Computed values

| Formula | Symmetry | System | Method | Remark | Result |
|---|---|---|---|---|---|
| orthorhombic dinickel germanide | - | crystal structure from r2SCAN, cell edges b, a, c in order of increasing length | r2SCAN + SOC + Boltzmann transport with a constant mean free path | the same calculation in r2SCAN missed its lab check; the mean Hall coefficient's sign depends on the scattering that is assumed | ordinary low-field Hall coefficient R$_{H}$ for B ∥ a at 295 K (negative for electrons) -0.346 ×10⁻¹⁰ m³/C; normal Hall coefficient at 295 K (low field along b, negative for n-type conduction) -1.88 ×10⁻¹⁰ m³/C; weak-field ordinary Hall constant at 295 K for a c-axis field (positive if hole-like) 0.020 ×10⁻¹⁰ m³/C; ordinary R$_{H}$ at 295 K (low-field limit, directional average, negative if electron-like) -0.735 ×10⁻¹⁰ m³/C |
| Nb$_{2}$Be$_{17}$ | R$\bar{3}$m | r2SCAN-optimized geometry | LAK + Boltzmann transport with a constant mean free path | the same calculation in r2SCAN missed its lab check | ordinary low-field Hall coefficient R$_{H}$ for B ∥ a at 295 K (negative for electrons) 4.11 ×10⁻¹⁰ m³/C; weak-field ordinary Hall constant at 295 K for a c-axis field (positive if hole-like) 0.765 ×10⁻¹⁰ m³/C; ordinary R$_{H}$ at 295 K (low-field limit, directional average, negative if electron-like) 3.00 ×10⁻¹⁰ m³/C |
| SrPdGa$_{3}$ | Cmcm | r2SCAN-optimized geometry with lattice parameters c < a < b | LAK + Boltzmann transport with a constant mean free path | the same calculation in r2SCAN missed its lab check; a component's sign depends on the scattering that is assumed | ordinary low-field Hall coefficient R$_{H}$ for B ∥ a at 295 K (negative for electrons) -0.145 ×10⁻¹⁰ m³/C; normal Hall coefficient at 295 K (low field along b, negative for n-type conduction) 1.98 ×10⁻¹⁰ m³/C; weak-field ordinary Hall constant at 295 K for a c-axis field (positive if hole-like) -5.90 ×10⁻¹⁰ m³/C; ordinary R$_{H}$ at 295 K (low-field limit, directional average, negative if electron-like) -1.36 ×10⁻¹⁰ m³/C |
| LaMgRh | Pnma | crystal structure from r2SCAN, cell edges b, a, c in order of increasing length | PBEsol + Boltzmann transport with a constant relaxation time | the same calculation in r2SCAN missed its lab check on Hall coefficients for a constant mean free path; so anisotropic that a polycrystal's value can lie far from the mean | ordinary low-field Hall coefficient R$_{H}$ for B ∥ a at 295 K (negative for electrons) -3.01 ×10⁻¹⁰ m³/C; normal Hall coefficient at 295 K (low field along b, negative for n-type conduction) -2.35 ×10⁻¹⁰ m³/C; weak-field ordinary Hall constant at 295 K for a c-axis field (positive if hole-like) 3.16 ×10⁻¹⁰ m³/C; ordinary R$_{H}$ at 295 K (low-field limit, directional average, negative if electron-like) -0.732 ×10⁻¹⁰ m³/C |
| Na$_{3}$B$_{20}$ | Cmmm | r2SCAN-optimized geometry with lattice parameters c < a < b | LAK + Boltzmann transport with a constant relaxation time | the same calculation in r2SCAN missed its lab check on Hall coefficients for a constant mean free path; a component's sign depends on the scattering that is assumed; so anisotropic that a polycrystal's value can lie far from the mean | ordinary low-field Hall coefficient R$_{H}$ for B ∥ a at 295 K (negative for electrons) 23.0 ×10⁻¹⁰ m³/C; normal Hall coefficient at 295 K (low field along b, negative for n-type conduction) 5.17 ×10⁻¹⁰ m³/C; weak-field ordinary Hall constant at 295 K for a c-axis field (positive if hole-like) 12.1 ×10⁻¹⁰ m³/C; ordinary R$_{H}$ at 295 K (low-field limit, directional average, negative if electron-like) 13.4 ×10⁻¹⁰ m³/C |
| Ba2N | R-3m | r2SCAN structure | HSE06 + Boltzmann transport with a constant mean free path | the same calculation in r2SCAN missed its lab check; without dispersion, so weakly bound layers or chains may lie too far apart; so anisotropic that a polycrystal's value can lie far from the mean; numerically unsure, as it hardly conducts in one direction | ordinary low-field Hall coefficient R$_{H}$ for B ∥ a at 295 K (negative for electrons) -4.83 ×10⁻¹⁰ m³/C; weak-field ordinary Hall constant at 295 K for a c-axis field (positive if hole-like) -6.39 ×10⁻¹⁰ m³/C; ordinary R$_{H}$ at 295 K (low-field limit, directional average, negative if electron-like) -5.35 ×10⁻¹⁰ m³/C |
| Hg | R-3m | r2SCAN structure | r2SCAN + Boltzmann transport with a constant mean free path | this method missed its lab check; the lattice has imaginary phonons at 295 K in one or more functionals; the bands' parts of the mean Hall coefficient nearly cancel, so unequal scattering could change even its sign | ordinary low-field Hall coefficient R$_{H}$ for B ∥ a at 295 K (negative for electrons) -0.924 ×10⁻¹⁰ m³/C; weak-field ordinary Hall constant at 295 K for a c-axis field (positive if hole-like) -0.733 ×10⁻¹⁰ m³/C; ordinary R$_{H}$ at 295 K (low-field limit, directional average, negative if electron-like) -0.860 ×10⁻¹⁰ m³/C |
| Zr5AgSb3 | P63/mcm | r2SCAN structure | r2SCAN + SOC + Boltzmann transport with a constant mean free path | the same calculation in r2SCAN missed its lab check; so anisotropic that a polycrystal's value can lie far from the mean | ordinary low-field Hall coefficient R$_{H}$ for B ∥ a at 295 K (negative for electrons) -2.29 ×10⁻¹⁰ m³/C; weak-field ordinary Hall constant at 295 K for a c-axis field (positive if hole-like) -28.3 ×10⁻¹⁰ m³/C; ordinary R$_{H}$ at 295 K (low-field limit, directional average, negative if electron-like) -11.0 ×10⁻¹⁰ m³/C |
| Li2ZnGe | P63/mmc | r2SCAN structure | LAK + Boltzmann transport with a constant mean free path | the same calculation in r2SCAN missed its lab check; so anisotropic that a polycrystal's value can lie far from the mean | ordinary low-field Hall coefficient R$_{H}$ for B ∥ a at 295 K (negative for electrons) -26.5 ×10⁻¹⁰ m³/C; weak-field ordinary Hall constant at 295 K for a c-axis field (positive if hole-like) 33.0 ×10⁻¹⁰ m³/C; ordinary R$_{H}$ at 295 K (low-field limit, directional average, negative if electron-like) -6.66 ×10⁻¹⁰ m³/C |
| Mo$_{2}$Ni$_{6}$P$_{3}$ | Pmmn | r2SCAN-optimized geometry with lattice parameters a < c < b | r2SCAN + Boltzmann transport with a constant mean free path | this method missed its lab check | ordinary low-field Hall coefficient R$_{H}$ for B ∥ a at 295 K (negative for electrons) 4.69 ×10⁻¹⁰ m³/C; normal Hall coefficient at 295 K (low field along b, negative for n-type conduction) 7.78 ×10⁻¹⁰ m³/C; weak-field ordinary Hall constant at 295 K for a c-axis field (positive if hole-like) 3.90 ×10⁻¹⁰ m³/C; ordinary R$_{H}$ at 295 K (low-field limit, directional average, negative if electron-like) 5.46 ×10⁻¹⁰ m³/C |
| Nb$_{3}$Al$_{2}$N | P4$_{1}$32 | r2SCAN-optimized geometry | HSE06 + Boltzmann transport with a constant relaxation time | the same calculation in r2SCAN missed its lab check on Hall coefficients for a constant mean free path | ordinary low-field Hall coefficient R$_{H}$ at 295 K (negative for electrons) 4.75 ×10⁻¹⁰ m³/C |
| Al$_{5}$Mo | R$\bar{3}$c | r2SCAN-optimized geometry | HSE06 + Boltzmann transport with a constant relaxation time | the same calculation in r2SCAN missed its lab check on Hall coefficients for a constant mean free path | ordinary low-field Hall coefficient R$_{H}$ for B ∥ a at 295 K (negative for electrons) -2.45 ×10⁻¹⁰ m³/C; weak-field ordinary Hall constant at 295 K for a c-axis field (positive if hole-like) -2.71 ×10⁻¹⁰ m³/C; ordinary R$_{H}$ at 295 K (low-field limit, directional average, negative if electron-like) -2.54 ×10⁻¹⁰ m³/C |
| Rh$_{2}$MoO$_{6}$ | P4$_{2}$/mnm | r2SCAN-optimized geometry | r2SCAN + SOC + Boltzmann transport with a constant relaxation time | the same calculation in r2SCAN missed its lab check on Hall coefficients for a constant mean free path; it has a gap, or nearly one, in some functional, so may be no metal; the mean Hall coefficient's sign depends on the scattering that is assumed | ordinary low-field Hall coefficient R$_{H}$ for B ∥ a at 295 K (negative for electrons) -20.8 ×10⁻¹⁰ m³/C; weak-field ordinary Hall constant at 295 K for a c-axis field (positive if hole-like) -16.4 ×10⁻¹⁰ m³/C; ordinary R$_{H}$ at 295 K (low-field limit, directional average, negative if electron-like) -19.3 ×10⁻¹⁰ m³/C |
| YPd$_{3}$S$_{4}$ | Pm$\bar{3}$n | r2SCAN-optimized geometry | PBEsol + Boltzmann transport with a constant mean free path | the same calculation in r2SCAN missed its lab check; the mean Hall coefficient's sign depends on the scattering that is assumed | ordinary low-field Hall coefficient R$_{H}$ at 295 K (negative for electrons) -0.477 ×10⁻¹⁰ m³/C |
| lanthanum nickel carbide | Amm2 | r2SCAN-relaxed structure, a < b < c | r2SCAN + Boltzmann transport with a constant mean free path | this method missed its lab check; a component's sign depends on the scattering that is assumed; so anisotropic that a polycrystal's value can lie far from the mean | ordinary low-field Hall coefficient R$_{H}$ for B ∥ a at 295 K (negative for electrons) 4.05 ×10⁻¹⁰ m³/C; normal Hall coefficient at 295 K (low field along b, negative for n-type conduction) -1.56 ×10⁻¹⁰ m³/C; weak-field ordinary Hall constant at 295 K for a c-axis field (positive if hole-like) -0.866 ×10⁻¹⁰ m³/C; ordinary R$_{H}$ at 295 K (low-field limit, directional average, negative if electron-like) 0.539 ×10⁻¹⁰ m³/C |
| rhodplumsite (Rh$_{3}$Pb$_{2}$S$_{2}$) | - | r2SCAN-optimized geometry | PBEsol + Boltzmann transport with a constant relaxation time | the same calculation in r2SCAN missed its lab check on Hall coefficients for a constant mean free path | ordinary low-field Hall coefficient R$_{H}$ for B ∥ a at 295 K (negative for electrons) -6.09 ×10⁻¹⁰ m³/C; weak-field ordinary Hall constant at 295 K for a c-axis field (positive if hole-like) -0.489 ×10⁻¹⁰ m³/C; ordinary R$_{H}$ at 295 K (low-field limit, directional average, negative if electron-like) -4.23 ×10⁻¹⁰ m³/C |